Q: What does r²SCAN ΔSCF give for As on Si's site next to S on O's site in alpha-quartz SiO2 (P3221) (charge -1, atom: S with 1 Si at 2.08 Å and 1 As at 2.28 Å, part of the defect) (remark: such values missed their lab check, which had only other elements)?
A: The core-level S 2p binding-energy shift (relative to S on O's site at charge 0) is -1.49 eV, the initial-state part of the S 2p shift (relative to S on O's site at charge 0) is -1.07 eV and the final-state (screening) part of the S 2p shift (relative to S on O's site at charge 0) is -0.42 eV.